Simulation summary

Task: estimate the DFT (r2SCAN) result for Cu₃TaTe₃Se in R3m.
Answer: density ρ 6.76 g/cm^3, E_hull (compound itself excluded from the hull) 2 meV per atom and E_coh 4.01 eV atom⁻¹

Task: estimate the DFT (r2SCAN) result for BaPb in Cmcm.
Answer: density ρ 6.85 g/cm^3, E_hull (compound itself excluded from the hull) -56 meV per atom, E_coh 3.22 eV atom⁻¹ and density of states at the Fermi energy 0.28 per eV per atom